Crystal	Symmetry	Theory	Average volume per atom [Å3/atom]
ZrAu2Zn	Fm-3m	GGA-PBEsol	17